First-principles data

crystal	symmetry	case	method	remark	surface energy σ [J/m²]
Ru2GeSn	P4/mmm	(110) surface, 8.7 Å film	HSE	doubtful: it includes the strain energy of another functional's geometry	1.31
Au-In compound AuIn8	I4/mmm	(110) face, 13.9 Å thick	MS-B86bl	doubtful: it includes the strain energy of another functional's geometry	0.28
Hf6PtP2 (hafnium platinum phosphide)	P-62m	(10-10) face, 19.0 Å thick	r²SCAN	-	1.71
HfPt2Cu	I4/mmm	(100) surface, 5.9 Å film	r2SCAN+SOC	doubtful: it includes the strain energy of another functional's geometry	2.42
KScSe2	R3m	(11-20) surface, 17.7 Å film	r2SCAN+SOC	doubtful: it includes the strain energy of another functional's geometry	0.53
Pd3Se2 (palladium selenide)	Cmcm	(100) face, 5.4 Å thick	GGA-PBEsol	-	0.69
Be2ZnSe3 (beryllium zinc selenide)	Cc	(010) face, 11.3 Å thick	r²SCAN	-	0.49
Co-Pd-Ni compound CoPdNi2	I-4m2	(100) face, 7.1 Å thick	PET-OMat-S (machine-learned potential)	-	2.10